Calculated properties

1. Pd adatom on free-standing single-layer hexagonal BN with a four-atom vacancy (one N plus its three nearest neighbours) whose 6 rim atoms are singly H-terminated, adsorbed state, relaxed: r2SCAN+rVV10 (remark: this method missed its lab check) distance of the atom from the monolayer mid-plane 1.96 Å